Q: What does PBEsol give for a neutral vacancy on the Ni sublattice (13-fold site) in Ni6In2C (P4/mmm) (36 atoms/cell)?
A: The density of states within about 0.4 eV of the Fermi energy is 0.647 states/eV per atom.

Q: What does HISS give for a Sb substitutional on Te in CdHg2SeTe2 (I-4m2) (1/10 substitution) (remark: doubtful)?
A: The total spin magnetic moment of the cell is 0.250 μ_B and the largest atomic spin magnetic moment is 0.052 μ_B.